VW2CN2 (010) surface (No. 38), 8.5 Å thin film by DFT (PBEsol) -> surface energy 3.02 J m⁻²
PbNCSCl (No. 11) by rev-vdW-DF2 -> E_f -0.39 eV per atom
ordered Hf0.5Ti0.5N (No. 10), neutral N monovacancy (VN) (site 1 of 4), 24-atom supercell, referenced to the pure elements by PET-MAD-S 1.6 (machine-learned potential) -> defect formation energy 3.10 eV
CoNiSi4 (No. 123), neutral Co monovacancy (VCo), 24-atom supercell by DFT-LDA -> DOS within ~0.4 eV of EF 0.270 states/eV per atom
RhIrO4 (Cmmm), neutral O vacancy (next to 2 Ir and 1 Rh), 24-atom cell by DFT (PBEsol) -> average outward displacement of the defect's nearest neighbors -0.113 angstrom, maximum host-atom displacement 0.176 angstrom
SrAl4 (No. 139), neutral Sr monovacancy (VSr), 25-atom supercell by LAK -> DOS within ~0.4 eV of EF 0.242 states/eV per atom
Cd2HgSTe2 (010) surface (No. 44), 4.5 Å thin film by PBE0@PBE -> calculated Eg^dir 2.885 eV
KNaGeF6 (F-43m), (110) surface, 5.9 Å film by revPBE+D3(BJ) -> E_vac − E_VBM 8.19 eV